Computed values

| Formula | Space group | Functional | Remark | Magnetization M [μB per atom] |
|---|---|---|---|---|
| RuPt7 | Fm-3m, no. 225 | DFT-LDA | - | 0.00 |
| CsCl-type RhIn | Pm-3m, no. 221 | DFT (r2SCAN) | - | 0.00 |
| dicobalt germanide (Co2Ge) | Pnma, no. 62 | DFT (r2SCAN) | the magnetic order is undecided | 0.57 |
| GdPd2Ga | Pnma, no. 62 | DFT (r2SCAN) | the magnetic order is undecided | 1.83 |
| Sr4Sb2Te | I-42d, no. 122 | hybrid DFT (HSE06) | - | 0.00 |
| CuAu-ordered GaSb0.5As0.5 | P-4m2, no. 115 | r²SCAN+rVV10 | - | 0.00 |
| Mg2Ag5Cd | P4/mmm, no. 123 | r²SCAN+rVV10 | - | 0.00 |
| KLiO | P4/nmm, no. 129 | r²SCAN+rVV10 | - | 0.00 |
| TaV2C | Cmcm, no. 63 | DFT (r2SCAN) | - | 0.00 |
| Nb3B2 | P4/mbm, no. 127 | DFT-LDA | - | 0.00 |
| Mg16Hf7TcO32 | C2/m, no. 12 | HSEsol | the magnetic order is undecided | 0.05 |
| Au8SbO4(AsO4)7 | C2, no. 5 | DFT (r2SCAN) | - | 0.00 |
| potassium barium phosphate (KBaPO4) | Pnma, no. 62 | DFT (r2SCAN) | - | 0.00 |
| rhombohedral alite (tricalcium silicate) | - | DFT (r2SCAN) | - | 0.00 |
| NiAs-type PtSb | - | r²SCAN+rVV10 | - | 0.00 |
| Ba8Bi15AsO48 | P312, no. 149 | DFT (r2SCAN) | - | 0.00 |
| Ge2AsTe3 | Immm, no. 71 | r²SCAN+rVV10 | - | 0.00 |
| Y3Ag2Al3 | Cmcm, no. 63 | DFT (r2SCAN) | - | 0.00 |
| SrCa2O3 | P-3m1 | DFT (r2SCAN) | - | 0.00 |
| monoclinic Gd2MoO6 | - | r²SCAN+rVV10 | the magnetic order is undecided | 0.00 |
| Nb4SiTe4 | Pbam, no. 55 | r²SCAN+rVV10 | - | 0.00 |
| Ti3ReTc2 | P4/mmm, no. 123 | DFT (r2SCAN) | - | 0.00 |
| Ti4CoN2 | C2/m, no. 12 | r²SCAN+rVV10 | the magnetic order is undecided | 0.00 |
| beta-lithium phosphate | - | DFT (r2SCAN) | - | 0.00 |